formula & space group & case & theory & remark & result \\
\hline
D022 MoAl3 & - & - & DFT (r2SCAN) & - & energy of formation -0.30 eV/atom \\
BaCaSn2O6 & Amm2, #38 & - & SevenNet-0 (machine-learned potential) & - & shear modulus (Hill average) 70.75 GPa; Young's modulus (Hill average) 179.8 GPa; Poisson's ratio (Hill average) 0.270; longitudinal speed of sound in a polycrystal 6.111 km/s; transverse speed of sound in a polycrystal 3.428 km/s; elastic Debye temperature 470.3 K \\
ordered CuS0.5Te0.5 & Cm, #8 & at the lattice parameters of Mn2STe & hybrid DFT (HSE06) & - & calculated band gap 0.00 eV \\
InGaPSb & Pmm2, #25 & at the lattice parameters of InGaAsSb & DFT (PBEsol) & without LO-TO splitting & top optical phonon 280 cm-1 \\
Rb2KVF6 & Fm-3m & - & DFT (PBE) & - & density of states within about 0.2 eV of the Fermi level 0.756 states/eV per atom; spin polarisation near the Fermi level 100 %; largest spin moment on one atom 1.653 μB \\
Ga4PAsSb2 & P3m1 & on the lattice of In4PAsSb2 & hybrid DFT (HSE06) & doubtful: the step to a band edge, which was taken from another method's bands, may not hold here & calculated band gap 0.00 eV \\
PbSc2NbO6 & R32, #155 & - & DFT (PBEsol) & - & density 6.374 g/cm³; mean distance to the nearest neighbour 2.008 Å; lattice constant a 5.653 Å; lattice constant c 13.73 Å; mean distance from the Pb site to its 3 nearest neighbours 2.388 Å \\
Ti4C3N & Pm-3m, #221 & ε_[001] = +3%, uniaxial & PET-MAD-S 1.6 (machine-learned potential) & - & volume 10.2 Å³/atom \\